{"compound": "amorphous hydrogenated silicon carbonitride (a-SiCN:H) containing 39 at.% hydrogen (Si₃₆N₂₂C₂₈H₅₄ model)", "system": "one N2 molecule, at the bottleneck of one cell, ring of 13 Si, 10 C and 3 N atoms, centered 1.78 Å from the nearest atom of the unperturbed glass, shortest contact N–H 2.28 Å", "method": "rev-vdW-DF2 on r2SCAN+rVV10 geometries", "remark": "not checked against measurements; the glass is a bond-switching model", "gas permeation barrier, taken as the maximum insertion energy along the easiest path through the glass with respect to the free gas [eV]": 0.58, "diffusion activation energy E_D (maximum along the most favourable pathway through the glass, measured from the most stable site) [eV]": 0.82}
{"compound": "monoclinic HfO₂", "system": "tantalum on the hafnium site (Ta_Hf), charge 0, spin 1/2, about C1 symmetry, nucleus: O with 1 Ta at 2.15 Å and 3 Hf at 2.15 to 2.24 Å, 2.15 Å from the atom with the most spin", "method": "hybrid DFT (HSE06)", "¹⁷O isotropic hyperfine coupling constant [MHz]": 1.01, "anisotropic ¹⁷O hyperfine coupling constant b (A∥ = a + 2b) [MHz]": -3.83, "N↑ − N↓ in the atom's Voronoi cell [electrons]": 0.038, "N_p↑ − N_p↓ in the atom's PAW sphere [electrons]": 0.007}